- Cu2TeSeS2 in Cmc21: r²SCAN electric field gradient Vzz at Cu 4.53 ×10²¹ V/m², copper electric field gradient (EFG) asymmetry parameter 0.25, abs(CQ) for Cu 24.1 MHz, highest zero-field quadrupole resonance frequency of the Cu nuclei 12.2 MHz, electric field gradient Vzz at Te -37.6 ×10²¹ V/m², tellurium electric field gradient (EFG) asymmetry parameter 0.40
- C16H26Cl2N4O4Pt in P-1: r²SCAN+rVV10 electric field gradient Vzz at Cl 29.1 ×10²¹ V/m², chlorine electric field gradient (EFG) asymmetry parameter 0.01, abs(CQ) for Cl 57.5 MHz, highest zero-field quadrupole resonance frequency of the Cl nuclei 28.7 MHz